Computed values

Formula, Space group, Theory, Calculated electronic band gap [eV]
Mg7Sn2Sb2, R-3m, HSE06, 0.27